compound, symmetry, theory, band-averaged optical absorption energy of the F centre calculated with TD-DFT [eV], "F-centre excitation energy (lowest band component, TD-DFT) [eV]", F-band splitting from TDDFT [eV]
antifluorite sodium sulfide, -, "TDDFT on the F centre (PBE0, in an embedded cluster)", 2.53, 2.53, 0.00
NaLiO, No. 129, "TDDFT on the F centre (PBE0, in an embedded cluster)", 4.24, 3.99, 0.37